Computed values

Compound & Symmetry & Functional & Remark & Volume [Å³/atom] \\
\hline
As2OSeS & No. 1 & rVV10 & - & 22.0 \\
Au2BrI & P42cm & HSE06+D3(BJ) & doubtful: it relaxed to a cell whose proportions differ from the given one's by over 8% & 29.0 \\